Crystal, Symmetry, System, Method, Result
Gd3BiMnTi3O14, "R-3m, #166", -, r2SCAN, G-modulus 102 GPa; Young's modulus 263 GPa
Zr4Al5C7, "P63/mmc, #194", -, "r²SCAN+rVV10, for the best-conducting or the mean polarisation", lowest plasmon energy (best-conducting or mean polarization) 1.48 eV
Pt13As2S24, "C2/m, #12", -, HSE06, calculated minimum vertical gap between the valence and conduction bands 1.52 eV
Ba6Ag2Zn, "Fmmm, #69", (010) facet, r²SCAN+rVV10, E_vac − EF 2.86 eV
Be2CoTe3, "Imm2, #44", -, r²SCAN+rVV10, average volume per atom 23.6 Å³/atom
Cu2CdSiTe2S2, C2, -, r2SCAN, mass per unit volume 5.25 g/cc; formation energy with respect to competing phases 58 meV per atom; cohesive energy per atom 3.40 eV atom⁻¹
WAs6O12, "R-3, #148", -, HSE06, calculated band gap 3.01 eV
ordered VGe0.5Si1.5, "P4mm, #99", -, r2SCAN, bulk elastic modulus 174 GPa
La2Cu3Ga5, "P4mm, #99", -, r2SCAN, mass per unit volume 7.25 g/cc; formation energy with respect to competing phases 33 meV per atom; cohesive energy per atom 3.90 eV atom⁻¹; DOS(EF) 0.42 per eV per atom
Tl2ZnSiTe4, I-42m, (100) surface, r2SCAN, E_surf 0.19 J m-2
BiMg2SbO6, "R3, #146", -, r2SCAN, bulk elastic modulus 134 GPa
Ti8Ta5N15, "P-1, #2", -, r2SCAN, G-modulus 182 GPa; Young's modulus 451 GPa